Computed values

According to HSE06 (VASP, on a learned potential's structure, mesh ang: 17.5), the Cu Σ5(310) grain boundary has a grain boundary formation energy of 0.785 J m-2. At the r2SCAN level, a Σ9(221) CSL boundary in molybdenum in its second atomic arrangement shows a grain boundary formation energy of 2.32 J m-2, a grain boundary excess volume of 0.255 Å and a RA product of 0.935 fΩ m². According to r2SCAN, the Ru bicrystal boundary on (11-21) has a grain boundary formation energy of 1.02 J m-2, a grain boundary excess volume of 0.0537 Å and a RA product of 0.409 fΩ m².